DFT results

When AlGa2ScO6 (No. 146) (-3% isotropic strain within the (0001) plane) is calculated with HSEsol, the computed band gap is 5.7 eV.
When ReMo3S4Se4 (No. 156) (biaxially strained by +2% in the (0001) plane, cell otherwise fixed) is calculated with LDA (remark: doubtful), the density of states within about 0.4 eV of the Fermi level is 0.295 states/eV per atom.
When Mo2SSe3 (Imm2) (+2% biaxial strain in the (010) plane, other dimensions held) is calculated with r2SCAN+D3(BJ), the mean electron mass is 0.61 electron masses.
We ran PBE+U on Co6Sr4SO16 (No. 42) and found that its lattice constant a is 13.46 Å, its lattice constant b is 13.47 Å and its lattice constant c is 9.588 Å.
We ran LDA on SnO2 (No. 154) and found that its computed band gap is 1.3 eV. Experimentally, SnO2 (P42/mnm) has a band gap of 3.6 eV (bulk).
When 3R-MoS2 (No. 160) (+1.5% isotropic strain within the (0001) plane) is calculated with GW (G₀W₀@PBE), the computed band gap is 1.1 eV.
When Fe4STe3 (I4mm) is calculated with r2SCAN+rVV10, the net moment is 1.2 μB per atom.
When wurtzite MgO (uniaxial strain ε = -0.8% along [11-20]) is calculated with PBEsol, the static permittivity is 6. Experiment gives unstrained MgO (Fm-3m) a static permittivity of 9.65.